First-principles data

1. BaSn2 (space group P63/mmc): phonons alone in r2SCAN, at 300 K r2SCAN electron mean free path at room temperature 5.8 nm
2. LaPt (space group Cmcm): phonons alone in r2SCAN, at 300 K r2SCAN electron mean free path at room temperature 6.5 nm
3. Fe3Al13 (space group R3c): phonons alone in r2SCAN, at 300 K r2SCAN electron mean free path at room temperature 2.2 nm
4. KPr3Se4 (space group P6_3/mmc): phonons alone in r2SCAN, at 300 K r2SCAN electron mean free path at room temperature 2.7 nm
5. Th3Cd2C (space group Cmmm): phonons alone in r2SCAN, at 300 K r2SCAN electron mean free path at room temperature 3.8 nm
6. Hf2Zr3N4 (space group C2/m): phonons alone in r2SCAN, at 300 K r2SCAN electron mean free path at room temperature 3.6 nm
7. Ho2Hg3Pb3 (space group Pmmm): phonons alone in r2SCAN, at 300 K r2SCAN electron mean free path at room temperature 4.9 nm
8. In2S (space group P-3m1): phonons alone in r2SCAN, at 300 K r2SCAN electron mean free path at room temperature 4.0 nm
9. α′-Ag3In (space group Pm-3m): phonons alone in r2SCAN, at 300 K r2SCAN electron mean free path at room temperature 16.8 nm
10. Er3CuAl3Ge2 (space group P-62m): phonons alone in r2SCAN, at 300 K r2SCAN electron mean free path at room temperature 6.3 nm
11. Ba2CaGe2N2 (space group P21/m): phonons alone in r2SCAN, at 300 K r2SCAN electron mean free path at room temperature 10.9 nm
12. BaPd2As2 (space group P4/mmm): phonons alone in r2SCAN, at 300 K r2SCAN electron mean free path at room temperature 8.9 nm
13. TiV2C3 (space group C2/m): phonons alone in r2SCAN, at 300 K r2SCAN electron mean free path at room temperature 2.9 nm
14. Sc5Zr3N8 (space group R-3m): phonons alone in r2SCAN, at 300 K r2SCAN electron mean free path at room temperature 11.3 nm
15. Nb3Ga2 (space group P4/mbm): phonons alone in r2SCAN, at 300 K r2SCAN electron mean free path at room temperature 10.2 nm
16. LaAg2Zn3 (space group P6/mmm): phonons alone in r2SCAN, at 300 K r2SCAN electron mean free path at room temperature 6.0 nm